Calculated properties

We ran r2SCAN with HSE06 band edges + a hydrogenic model with r2SCAN's band mass on a Bi-on-Ge substitution in zinc-blende Ge0.5Si0.5 (remark: spin-orbit coupling matters here, and is left out; this method missed its lab check) and found that its transition level above valence band (+1/0) is 1.07 eV and its transition level below conduction band (+1/0) is 0.02 eV.

When a Si atom (bonded to 4 O at 1.60 to 1.63 Å; 2.4 Å into the amorphous SiO2 from the SiO2/HfO2 interface nearest the channel's upper face) in a stack of Al-doped HfO2/SiO2 on Si(001) is calculated with HSE06 hybrid DFT (remark: one small model of the interface), the intrinsic-atomic-orbital (IAO) charge of Si (ground state) is 1.83 e.

When the IDB* inversion domain boundary on (10-10) in indium(III) nitride (P6_3mc, no. 186) (at an electron carrier density ne of 10×10^20 cm^-3) is calculated with r2SCAN meta-GGA, the expansion normal to the fault is 0.06 Å.

We ran RPBE on a single W adatom on W(110) with the in-plane lattice expanded by 1.5% in both directions (remark: the same calculation in r2SCAN+rVV10 missed its lab check on metal adatoms) and found that its adsorption energy from the free atom (negative if bound) is -6.612 eV.

When the gas-phase dissociation NiCl2(NMe3)⁺ (in loosely held pieces) → NiCl(NMe3) + Cl⁺ is calculated with ωB97M-V//ωB97X-D3(BJ) (remark: not checked against measurements; an electronic state is unsure), the dissociation energy at 0 K is 7.54 eV.

When a surface Co atom (bonded to H and 7 Si, and to C of the adsorbate; 0.4 Å below the adsorbate-free surface's top heavy atom) beside intact adsorbed MgCp2 on clean CoSi2(111) with the surface stacking sequence Si/Co/Si (areal coverage of 0.91 per square nanometer) is calculated with r2SCAN ΔSCF on r2SCAN+rVV10 geometries (remark: its lab check passed, but had no case like this; partly dissociated, with a bond stretched by over 18%), the core-level Co 2p3/2 binding-energy shift (relative to the substrate's own line) is -0.10 eV, the initial-state part of the Co 2p3/2 shift (relative to the substrate's own line) is 0.07 eV and the final-state (screening) part of the Co 2p3/2 shift (relative to the substrate's own line) is -0.17 eV.

We ran HSE06 on r2SCAN geometries on a Zn atom (bonded to 5 O; to 4 O without the defect; 2.41 Å from the defect) at interstitial H (charge -1; as a hydroxyl; nearest metals Zn at 2.4 Å, In at 2.6 Å, In at 2.7 Å, In at 2.7 Å and In at 2.8 Å) in a-In–Ga–Zn–O with cation ratio In:Ga:Zn = 5:1:3 (remark: such values missed their lab check; a learned potential made the glass; it may ionize in a larger cell; metals trap two of the electrons, and in HSE06 such forms are almost never as stable as charge +1) and found that its quadrupole coupling C_Q of ⁶⁷Zn is 19.1 MHz.

We ran harmonic transition-state theory on RPBE//rev-vdW-DF2 on the reaction HMe-amd* → Me-amd* + H* on Rh(111) (HMe-amd: N,N'-dimethylacetamidine, Me-amd: N,N'-dimethylacetamidinate) and found that its log10 of the forward rate constant in s⁻¹ (200 °C) is 11.3, its log10 of the forward rate constant in s⁻¹ (300 °C) is 11.9, its log10 of the forward rate constant in s⁻¹ (400 °C) is 12.3, its log10 of the backward rate constant in s⁻¹ (300 °C, per site at unit coverages) is 5.9 and its log10 of the reaction probability per collision from the gas (300 °C) is -6.9.